Simulation summary

[PBEsol] TiSi2 in Cmcm, randomly placed interstitial O atoms, 3.0 per 100 lattice sites, begun on the site that a later DFT search found: change in energy per interstitial (if begun instead on the site that a learned potential chose) = 0.19 eV
[r²SCAN on PBEsol geometries] trigonal Ni₂Al₃ in #164, O atoms randomly occupying interstitial sites, 12.0 per 100 lattice sites, begun near sites of Ni, with those atoms pushed between the sites instead (remark: not fully relaxed): change in energy per interstitial (if begun instead on the site that a learned potential chose) = 0.80 eV, change in energy per interstitial (if begun instead on the site that a DFT search chose) = 0.58 eV